Simulation summary

When tetragonal WSi2C3 [I-4m2, no. 119] is calculated with PET-OMat-S (machine-learned potential), the formation energy per atom is 0.20 eV/atom.
We ran r²SCAN+rVV10+SOC on a 2D form of rhombohedral LuHCl [R-3m, no. 166] (thickness 1 layer) and found that its formation energy per atom is -1.59 eV/atom.
We ran DFT-PBEsol on orthorhombic Mg3LaY2Ir3 [Amm2, no. 38] and found that its formation energy per atom is -0.59 eV/atom.
When In7Sn5 [Pmm2] is calculated with DFT (r2SCAN), the formation energy per atom is 0.10 eV/atom.
When orthorhombic Hf5TiCo4Li6 [Amm2, no. 38] is calculated with MACE-MPA-0 (machine-learned potential), the formation energy per atom is -0.03 eV/atom.
We ran DFT-PBEsol on MgCdS2 [Pna21] and found that its formation energy per atom is -1.02 eV/atom.
We ran DFT (r2SCAN) on monoclinic Cu2Ga2SeTe3 [Cm, no. 8] and found that its formation energy per atom is -0.37 eV/atom.
When monoclinic La4CSe3 [P2/c, no. 13] is calculated with DFT-PBEsol, the formation energy per atom is -1.53 eV/atom.
We ran MS1 on monoclinic MgHg5SeTe5 [Cm, no. 8] (remark: doubtful: it includes the strain energy of another functional's geometry) and found that its formation energy per atom is -0.36 eV/atom.
We ran DFT (r2SCAN) on IrRhPt4Al8 [P2/m] and found that its formation energy per atom is -1.10 eV/atom.
When cubic CrPt7 [Fm-3m, no. 225] is calculated with optB86b-vdW (remark: doubtful: it includes the strain energy of another functional's geometry), the formation energy per atom is -0.09 eV/atom.
When tetragonal MgCuAgTiS4 [I-4, no. 82] is calculated with DFT-PBEsol, the formation energy per atom is -0.88 eV/atom.